Calculated properties

With r2SCAN, we obtain for a neutral O vacancy in ThIr2O6 [P-31m] (O-rich) a formation energy of 3.00 eV.
Calculations on the neutral O vacancy (V_O) in tetragonal TiCaO3 [I4/mcm] (O-rich limit) with r2SCAN yield a formation energy of 5.33 eV.
With r2SCAN+rVV10, we obtain for Mg2CdTeSe2 [Cmc21] a density of 4.29 g/cm³, an energy above competing phases of 56 meV/atom and a cohesive energy of 3.23 eV/atom.
Calculations on the (100) surface plane of SnHgCu2TeSe3 [Cm] with r2SCAN yield a surface energy of 0.34 J/m².
Calculations on Fe3Ir8 [C2/m] with r2SCAN yield a formation energy of -0.10 eV per atom.
With r2SCAN, we obtain for Ni7Fe [P4/mmm] a shear modulus of 104 GPa and a Young's modulus of 269 GPa.
With r2SCAN, we obtain for the (010) surface of Hf2NbAl [Cmcm] a work function of 4.56 eV.
With r2SCAN, we obtain for ZnGa2S4 [P-42m] a bulk modulus of 58 GPa.
With r2SCAN, we obtain for the (02-21) surface plane of Al3VZr2 [R-3m] a work function of 3.72 eV.
With PBEsol, at the ground state's structure, we obtain for KGdCO3F2 [Fddd] an estimated depth of Ce³⁺'s 5d level below the conduction band of 0.85 eV.
Calculations on ZrGeSb [P4/nmm] with r2SCAN yield a shear modulus of 79 GPa and a Young's modulus of 189 GPa.
Calculations on PrPd2PtB [P4mm] with r2SCAN yield a shear modulus of 50 GPa and a Young's modulus of 136 GPa.
Calculations on GaFeSi [I4mm] with r2SCAN yield a net magnetic moment of 0.00 μB per atom.
Calculations on WSr3O6 [R-3] with r2SCAN+rVV10 yield a density of 5.69 g/cm³, an energy above competing phases of 38 meV/atom and a cohesive energy of 6.13 eV/atom.
With PBEsol, we obtain for Sr7Zr8Sb(BO3)16 [P-1] a formation energy of -2.90 eV per atom.
Calculations on Mo4Y4O11 [Pbam] with r2SCAN+U yield a formation energy of -2.84 eV per atom.